| Formula | Symmetry | Method | Result |
|---|---|---|---|
| Ru2YSiP | I4mm | PBEsol | C33 278.3 GPa; C44 96.56 GPa; Voigt-Reuss-Hill Poisson ratio ν_VRH 0.253; polycrystalline longitudinal elastic wave velocity v_l 6.561 km/s; transverse wave speed c_T in a polycrystalline solid 3.774 km/s; Debye temperature from elastic wave velocities 498.3 K |
| ZrHfSi | P6_3/mmc | PBEsol | C33 257.8 GPa; C44 72.16 GPa; orientationally averaged unscreened plasma frequency 2.779 eV; in-plane Drude plasma frequency 2.088 eV; unscreened plasma frequency along c 3.801 eV; directionally averaged resistivity–mean free path product 27.52 10⁻¹⁶ Ω m² |
| Al2GaLa2Ge | P-6m2 | PBEsol | C33 99.67 GPa; C44 64.78 GPa; orientationally averaged unscreened plasma frequency 3.569 eV; in-plane Drude plasma frequency 3.778 eV; unscreened plasma frequency along c 3.108 eV; directionally averaged resistivity–mean free path product 20.38 10⁻¹⁶ Ω m² |
| CuLuGe | P6_3mc | HSE06 | C33 133.2 GPa; C44 79.71 GPa; Voigt-Reuss-Hill Poisson ratio ν_VRH 0.217; polycrystalline longitudinal elastic wave velocity v_l 4.433 km/s; transverse wave speed c_T in a polycrystalline solid 2.666 km/s; Debye temperature from elastic wave velocities 334.6 K |
| Ag4Zn4Ge | I4/mmm | PBEsol | C33 114.7 GPa; C44 25.55 GPa; Voigt-Reuss-Hill Poisson ratio ν_VRH 0.403; polycrystalline longitudinal elastic wave velocity v_l 3.809 km/s; transverse wave speed c_T in a polycrystalline solid 1.539 km/s; Debye temperature from elastic wave velocities 207.6 K |
| RhNbBaAs2 | I-4m2 | PBEsol | C33 89.05 GPa; C44 24.14 GPa; orientationally averaged unscreened plasma frequency 1.885 eV; in-plane Drude plasma frequency 2.077 eV; unscreened plasma frequency along c 1.424 eV; directionally averaged resistivity–mean free path product 33.92 10⁻¹⁶ Ω m² |
| Zn2RuY3 | P4/mmm | BEEF-vdW | C33 94.45 GPa; C44 40.15 GPa; Voigt-Reuss-Hill Poisson ratio ν_VRH 0.291; polycrystalline longitudinal elastic wave velocity v_l 4.363 km/s; transverse wave speed c_T in a polycrystalline solid 2.367 km/s; Debye temperature from elastic wave velocities 280.6 K |
| TiYN | P4/nmm | HSE06 | C33 290.6 GPa; C44 110.5 GPa; Voigt-Reuss-Hill Poisson ratio ν_VRH 0.217; polycrystalline longitudinal elastic wave velocity v_l 7.322 km/s; transverse wave speed c_T in a polycrystalline solid 4.404 km/s; Debye temperature from elastic wave velocities 576.3 K |